{"formula": "monoclinic HfO2", "sg": "P21/c", "case": "Ti on Hf's site next to a vacancy of O, charge -1, spin 1/2, on the O site with 3 Hf at a mean 2.08 Å, about C1 symmetry, nucleus: Hf with 6 O at 2.03 to 2.27 Å, 3.31 Å from the atom with the most spin", "xc": "DD-PBE0 on HSE06 geometries", "remark": "hardly checked against measurements for such a metal; the isotropic part lacks core polarization", "isotropic ¹⁷⁷Hf hyperfine coupling a [MHz]": -36.1, "axial ¹⁷⁷Hf hyperfine coupling b (A∥ = a + 2b) [MHz]": -1.73}